aniline/GaSb(110) (clean surface), not dissociated, surface concentration 0.63E14 cm-2 | HSE06-D3//r²SCAN+rVV10 (remark: the same calculation in r2SCAN+rVV10 missed its lab check) | adsorption energy (negative if bound) -1.36 eV
aluminum nitride, Al-site Os, charge +2, spin 1/2, about Cs symmetry, nucleus: Al with 4 N at 1.86 to 1.95 Å, 3.24 Å from the atom with the most spin, mean of 2 alike | DD-PBE0 on HSE06 geometries (remark: the isotropic part lacks core polarization) | isotropic hyperfine parameter a for ²⁷Al 9.34 MHz | b(²⁷Al) = (A∥ − A_iso)/2 1.32 MHz
amorphous Ga-Zn-O with Ga:Zn = 2:1, Ga atom (bonded to 4 O at 1.83 to 1.87 Å) (the higher in coupling of 2 such), melt-quench model no. 5, without defects | LAK on r²SCAN geometries (remark: such values missed their lab check; a learned potential made the glass) | ⁷¹Ga C_Q 14.3 MHz
Pd2Si (P-62m), Ag on Si's site, the lowest of the inequivalent sites, rich limits set by the pure elements or spontaneous vacancies, ignoring other compounds | RPBE on r²SCAN geometries (remark: not checked against measurements) | solution energy of Ag under Pd-rich conditions, relative to bulk Ag -0.21 eV | solution energy of Ag under Si-rich conditions, relative to bulk Ag 1.77 eV
reaction of adsorbed SiH₄ with adsorbed Cl to give adsorbed SiH₃ and adsorbed HCl on Rh(211) pre-covered with 5.6 Cl atoms per nm², periodic surface cell of 1.07 square nanometres | harmonic transition-state theory on optB88-vdW//rev-vdW-DF2 (remark: the same calculation in rev-vdW-DF2 missed its lab check on clean surfaces' barriers; an adsorbed state may be short-lived; only an estimate, as no saddle converged) | log₁₀(k_−1/s⁻¹), reverse step, per site with θ = 1 for each reacting adsorbate, T = 300 °C -3.7
zinc oxide, vacancy–Ag complex (V_O–Ag_Zn), most stable geometry for each charge state | hybrid DFT (HSE06) (remark: not checked against measurements) | thermodynamic transition level ε(+2/+1) relative to the valence band maximum at a hydrostatic volumetric strain of -1.5% 0.192 eV | thermodynamic transition level ε(+2/+1) relative to the valence band maximum at a hydrostatic volumetric strain of +1.5% 0.314 eV | Fermi level above EV at which the stable charge state changes between +2 and +1, with +2% biaxial strain in the (001) plane 0.510 eV | CTL (+2/+1) from the valence band edge at -1% strain, [100] uniaxial loading, most favourable orientation 0.216 eV | CTL (+2/+1) from the valence band edge at +1% strain, [100] uniaxial loading, most favourable orientation 0.304 eV
the reaction SiHBr2* → SiBr2* + H* on Sc/Si-terminated ScSi(010) (axes c < a < b) | RPBE//rev-vdW-DF2 (remark: an adsorbate has partly split; only an estimate, as no saddle converged) | forward barrier Ea,fwd, referenced to the adsorbed reactant 0.39 eV
HfO2 (Pca21), Sr on Hf's site next to Ta on Hf's site, charge -2, spin 1/2, about C1 symmetry, nucleus: Sr with 8 O at 2.27 to 3.05 Å, part of the defect, 3.7 Å from the atom with the most spin | DD-PBE0 on HSE06 geometries (remark: the electron may be partly the host's own; the sign means little, as η is near 1) | CQ(⁸⁷Sr) -45.8 MHz
one tungsten atom on an unsupported 1H-MoS₂ monolayer with two neighbouring columns of sulfur removed | RPBE on r²SCAN+rVV10 geometries (remark: the same calculation in r2SCAN+rVV10 missed its lab check; at its deepest site the atom has taken the place of one Mo, which it pushed off) | E_sheet + E_free atom − E_sheet+atom at the most stable site 5.79 eV | relative energy of the deepest site (zero: adatom on pristine sheet) -4.49 eV
short-circuited Ir(111)/Hf₀.₅Zr₀.₅O₂(111)/Ir(111) capacitor with the film in the ferroelectric Pca2_1 phase, 6 cation planes thick, ordered alloy, fcc Ir strained to fit the film, abrupt single-domain model, polarization counted from cubic fluorite, with 1/2 O removed and 1/2 F added for each outermost cation at its top interface, polarized away from the top interface | PBEsol on r²SCAN+rVV10 geometries (remark: the same calculation in HSE06 missed its lab check) | electron injection barrier at the electrode from which the polarization points away 1.55 eV | Φn (P pointing toward the interface) 1.94 eV | p-type SBH (polarization away from the interface) 2.46 eV | hole Schottky barrier height with polarization pointing toward the interface 2.06 eV
germanium, substitutional Ir, charge state -1, free-carrier scattering neglected | HSE06 (partly with r²SCAN force constants) + T-matrix and Boltzmann transport (remark: the same calculation in r2SCAN missed its lab check on dopants that give free carriers; rough, as its electronic state depends on the k-points; rough, as an atom is too loosely held to be harmonic; the force constants are rough) | defect concentration for a 10% reduction in lattice thermal conductivity at 300 K 4.5e+17 cm^-3 | defect concentration for a 50% reduction in lattice thermal conductivity at 300 K 2.2e+19 cm^-3
wurtzite BeO (P63mc), vacancy of O next to interstitial H, charge -1, Cs symmetry, local vibrational mode: the 3rd highest of 3 | DFT (r2SCAN) | mode kinetic energy fraction on the defect H 0.92 | vibration angle of the defect's H atom with respect to the c-axis 4 °